| crystal | system | functional | remark | result |
|---|---|---|---|---|
| Y at the hcp Ru Σ7 (21-30)[0001] symmetric tilt GB | one solute atom per 0.61 nm² | r2SCAN meta-GGA | this method missed its lab check | segregation energy from a substitutional site in bulk Ru (negative if bound) (most stable site) -3.28 eV |
| Re at the Ru(0001)/O-terminated α-quartz SiO$_{2}$(0001) coincidence interface | substituting on the most open Ru site, one solute atom per 0.82 nm², matched at 13:4 surface cells, rotated by 13.9°, SiO2 strained by -0.9% and -0.9% | r2SCAN meta-GGA | not checked against measurements; an idealized interface, with no sites tried inside the SiO2 | segregation energy from a substitutional site in bulk Ru (negative if bound) 0.46 eV |
| Nb at the coincidence interface of Ru(0001) with Ta-terminated WC-type TaN(0001) | substituting on the most compressed Ru site, one solute atom per 1.01 nm², matched at 16:13 surface cells, rotated by 13.9°, TaN strained by 2.2% and 2.2% | r2SCAN meta-GGA | not checked against measurements; an idealized interface, with no sites tried inside the TaN | segregation energy from a substitutional site in bulk Ru (negative if bound) 0.16 eV |
| Zn at the coincidence interface of Ru(0001) with N-terminated wurtzite AlN(000-1) | substituting on the most compressed Ru site, one solute atom per 0.76 nm², matched at 4:3 surface cells, rotated by 30°, AlN strained by 0.5% and 0.5% | r2SCAN meta-GGA | not checked against measurements; an idealized interface, with no sites tried inside the AlN | segregation energy from a substitutional site in bulk Ru (negative if bound) 0.39 eV |
| F at the coincidence interface of Ru(0001) with Ti(0001) | most stable interstitial site, one solute atom per 1.01 nm², matched at 16:13 surface cells, rotated by 13.9°, Ti strained by 2.2% and 2.2% | r2SCAN meta-GGA | not checked against measurements; an idealized interface, with no sites tried inside the Ti; a lower structure may exist; a lower, rearranged form isn't counted | segregation energy from a substitutional site in bulk Ru (negative if bound) -5.47 eV |
| palladium at the coincidence interface joining Ru(0001) to β-Si$_{3}$N$_{4}$(0001) | substituting on the most compressed Ru site, one solute atom per 1.58 nm², matched at 25:3 surface cells, rotated by 30°, Si3N4 strained by 2.6% and 2.6% | r2SCAN meta-GGA | not checked against measurements; an idealized interface, with no sites tried inside the Si3N4 | segregation energy from a substitutional site in bulk Ru (negative if bound) -0.14 eV |
| Ge at the Ru(0001)/TiN(111) coincidence interface with N-terminated TiN | substituting on the most compressed Ru site, one solute atom per 1.01 nm², matched at 16:13 surface cells, rotated by 13.9°, TiN strained by 0.3% and 0.3% | r2SCAN meta-GGA | not checked against measurements; an idealized interface, with no sites tried inside the TiN | segregation energy from a substitutional site in bulk Ru (negative if bound) 0.05 eV |